DFT results

crystal & case & functional & remark & energy relative to AbBcBbA BaAcAaB stacking [meV per unit cell] & d_int (distance between the layers' facing atomic planes) [Å] & ΔV (top vacuum − bottom vacuum) [mV] \\
\hline
a bilayer of MoSiGeN4 (N-Si-N-Mo-N-Ge-N from the bottom) midway between AbBcBbA BaAcAaB and AbBcBbA CbBaBbC stacking & sites lettered from the bottom, anions in capitals & DFT-LDA & not checked against measurements & 35.82 & 3.037 & -1048.7 \\